First-principles data

[r2SCAN meta-GGA] AlFe3Ti2 (space group P4/mmm): unscreened plasma energy of free electrons = 4.04 eV, least unscreened plasma energy over polarisations = 3.63 eV, lowest plasmon = 17.14 eV, sunlight absorbed by an opaque piece = 47 %, daylight through a 10 nm film = 14 %, width of hyperbolic range = 0.00 eV
[r2SCAN meta-GGA] Y6Ru5Zn (space group Immm): unscreened plasma energy of free electrons = 4.44 eV, least unscreened plasma energy over polarisations = 4.30 eV, lowest plasmon = 11.40 eV, plasmonic quality −ε1/ε2 at 633 nm = 0.35, sunlight absorbed by an opaque piece = 40 %, daylight through a 10 nm film = 36 %
[r2SCAN meta-GGA] YMgPt4Ga2 (space group R-3m): unscreened plasma energy of free electrons = 5.28 eV, least unscreened plasma energy over polarisations = 3.79 eV, lowest plasmon = 13.04 eV, plasmonic quality −ε1/ε2 at 633 nm = 0.60, sunlight absorbed by an opaque piece = 33 %, daylight through a 10 nm film = 29 %
[r2SCAN meta-GGA] Rh3NiLa2As4 (space group P-4m2): unscreened plasma energy of free electrons = 3.44 eV, least unscreened plasma energy over polarisations = 2.24 eV, lowest plasmon = 16.28 eV, sunlight absorbed by an opaque piece = 46 %, daylight through a 10 nm film = 36 %, width of hyperbolic range = 0.00 eV
[r2SCAN meta-GGA] WVZr (space group Imma): unscreened plasma energy of free electrons = 4.03 eV, least unscreened plasma energy over polarisations = 3.47 eV, lowest plasmon = 10.01 eV, sunlight absorbed by an opaque piece = 37 %, daylight through a 10 nm film = 12 %, width of hyperbolic range = 0.00 eV
[r2SCAN meta-GGA] Sc2RuCu (space group P4/mmm): unscreened plasma energy of free electrons = 5.25 eV, least unscreened plasma energy over polarisations = 4.70 eV, lowest plasmon = 12.68 eV, plasmonic quality −ε1/ε2 at 633 nm = 0.02, sunlight absorbed by an opaque piece = 43 %, daylight through a 10 nm film = 29 %
[r2SCAN meta-GGA] Ir4CaAs12 (space group Im-3): unscreened plasma energy of free electrons = 1.80 eV, lowest plasmon = 19.74 eV, sunlight absorbed by an opaque piece = 58 %, daylight through a 10 nm film = 24 %, mean interband ε2 from 800 to 2500 nm = 10
[r2SCAN meta-GGA] Ba6Au5 (space group Immm): unscreened plasma energy of free electrons = 3.21 eV, least unscreened plasma energy over polarisations = 2.90 eV, lowest plasmon = 8.81 eV, plasmonic quality −ε1/ε2 at 633 nm = 0.47, sunlight absorbed by an opaque piece = 45 %, daylight through a 10 nm film = 56 %
[r2SCAN meta-GGA] Zr5CP3 (space group P63/mcm): unscreened plasma energy of free electrons = 2.64 eV, least unscreened plasma energy over polarisations = 2.20 eV, lowest plasmon = 19.71 eV, plasmonic quality −ε1/ε2 at 633 nm = 0.01, sunlight absorbed by an opaque piece = 43 %, daylight through a 10 nm film = 23 %
[r2SCAN meta-GGA] ordered Sc3PSe0.5S1.5 (space group C2/m): unscreened plasma energy of free electrons = 3.81 eV, least unscreened plasma energy over polarisations = 3.11 eV, lowest plasmon = 1.91 eV, width of clear window above plasmon = 0.00 eV, sunlight absorbed by an opaque piece = 48 %, daylight through a 10 nm film = 73 %
[r2SCAN meta-GGA] SnNi4La2Sb3 (space group P-4m2): unscreened plasma energy of free electrons = 3.99 eV, least unscreened plasma energy over polarisations = 3.30 eV, lowest plasmon = 14.81 eV, sunlight absorbed by an opaque piece = 48 %, daylight through a 10 nm film = 32 %, width of hyperbolic range = 0.00 eV
[r2SCAN meta-GGA] MoIr2Pt (space group Ama2): unscreened plasma energy of free electrons = 3.81 eV, least unscreened plasma energy over polarisations = 3.03 eV, sunlight absorbed by an opaque piece = 35 %, daylight through a 10 nm film = 9 %, width of hyperbolic range = 0.00 eV, mean interband ε2 from 800 to 2500 nm = 60